At the HSE06 level, V_Lu[0] in lutetium fluoride (Pm-3m) (32-atom cell, Lu-rich) shows a ΔEf of 21.1 eV.
According to PET-MAD-S 1.6 (machine-learned potential), Nᵢ[0] in Sr₆N₂OF₃ (C2/m) (36-atom cell, from the pure elements) has a ΔEf of -1.9 eV.